DFT results

| compound | space group | method | effective mass of electrons [m_0] |
|---|---|---|---|
| rhombohedral AlInO3 | R32 | DFT-PBEsol | 0.25 |